First-principles data

Formula & System & Functional & Remark & Zn 1s binding energy shift in the initial-state approximation, relative to the Zn mean in the pristine film [eV] & Initial-state chemical shift of the Zn 1s XPS binding energy from the same atom's defect-free value [eV] \\
\hline
non-crystalline InGaZnO$_{4}$ & Zn atom (bonded to 4 O; 3.21 Å from the defect) at an O vacancy holding one H (charge -1; as H on metal; the missing O was bonded to 1 Ga and 2 Zn; nearest metals Ga at 1.7 Å, Zn at 1.9 Å, Zn at 2.1 Å, Ga at 3.2 Å and Ga at 3.6 Å) & r2SCAN & not checked against measurements; a learned potential made the glass; it may ionize in a larger cell; metals trap two of the electrons, and in HSE06 such forms are almost never as stable as charge +1; without the cell's charged background, about 0.2 eV higher per unit of positive charge; with the core hole its sign may differ & -0.19 & -0.07 \\